Formula  Method  Remark  Result
Ni_ad on free-standing ML 2H-WSe2  HSE06  such sites, shapes and spins missed their lab check  z(Ni) − z(outer atomic plane), charge state q = 0 0.97 Å; Bader charge of the Ni atom in charge state 0 0.13 e
isolated Ni adatom on an unsupported 1T-SnSe2 monolayer  HSE06  such sites, shapes and spins missed their lab check  z(Ni) − z(outer atomic plane), charge state q = +1 0.16 Å; Bader charge of the Ni atom in charge state +1 0.38 e; net spin magnetic moment (q = 0) 2 μB; d(Ni–Se) to the nearest neighbour at q = 0 2.37 Å; z(Ni) − z(outer atomic plane), charge state q = 0 0.14 Å; Bader charge of the Ni atom in charge state 0 0.45 e
an adatom of Ni on free-standing monolayer phosphorene  HSE06  such sites, shapes and spins missed their lab check  z(Ni) − z(outer atomic plane), charge state q = 0 0.98 Å; Bader charge of the Ni atom in charge state 0 0.08 e; net spin magnetic moment (q = -1) 1 μB; d(Ni–P) to the nearest neighbour at q = -1 2.20 Å; z(Ni) − z(outer atomic plane), charge state q = -1 0.37 Å; Bader charge of the Ni atom in charge state -1 0.28 e